DFT results

Ca₅O₈Cl₂ in C2
functional: an optimally tuned hybrid (PBE-based)
offset of the lowest direct gap above the band gap, calculated with the optimally tuned hybrid: 0.48 eV
tuned short-range Fock exchange fraction α: 38.6 %
spatial spread of the Wannier orbital on which the hybrid functional is tuned: 1.77 Å²

rubidium yttrium oxide (Rb₃YO₃) in C2/m
functional: an optimally tuned hybrid (PBE-based, with a spin-orbit correction)
offset of the lowest direct gap above the band gap, calculated with the optimally tuned hybrid: 0.00 eV

potassium nickel chloride (K₂NiCl₆) in Fm3̄m
functional: an optimally tuned hybrid (PBE-based)
offset of the lowest direct gap above the band gap, calculated with the optimally tuned hybrid: 0.03 eV
tuned short-range Fock exchange fraction α: 32.2 %
spatial spread of the Wannier orbital on which the hybrid functional is tuned: 3.07 Å²

K2PdAs2 in Cmcm
functional: an optimally tuned hybrid (PBE-based, with a spin-orbit correction)
offset of the lowest direct gap above the band gap, calculated with the optimally tuned hybrid: 0.02 eV